Within r²SCAN, CaLaZn2 (space group Fm-3m) is found to have a states at the Fermi level of 0.75 per eV per atom.

Within r²SCAN, Ba<sub>3</sub>Pt<sub>2</sub>Sn<sub>4</sub> (space group C2/m) is found to have a states at the Fermi level of 0.56 per eV per atom.

Within r²SCAN, PdSnAs (space group P2<sub>1</sub>/c) is found to have a states at the Fermi level of 0.17 per eV per atom.

AuIn5 (space group C2/m) was studied in r²SCAN, where its states at the Fermi level equals 0.43 per eV per atom.

Sc<sub>2</sub>Nb<sub>3</sub>Si<sub>4</sub> (space group P2<sub>1</sub>/c) was studied in r²SCAN, where its states at the Fermi level equals 0.42 per eV per atom.

Ba5In4Bi5 (space group P4nc) was studied in r²SCAN+rVV10, where its states at the Fermi level equals 0.61 per eV per atom.

antiperovskite Sm<sub>3</sub>AlC was studied in r²SCAN, where its states at the Fermi level equals 0.26 per eV per atom.

Sc<sub>3</sub>Co<sub>2</sub>Cu (space group P4/mmm) was studied in r²SCAN, where its states at the Fermi level equals 0.55 per eV per atom.